DFT results

AlMeCl2 adsorbed on bare α-Al2O3(0001), coverage 0.73 per nm², intact by r2SCAN+rVV10 => shortest bond from adsorbate Cl to surface Al 2.25 Å, shortest bond from adsorbate C to surface Al 2.14 Å, shortest bond from adsorbate Al to surface O 1.86 Å, largest change in Al-Cl bond length on adsorption 0.340 Å, largest change in Al-C bond length on adsorption 0.238 Å, largest change in C-H bond length on adsorption 0.026 Å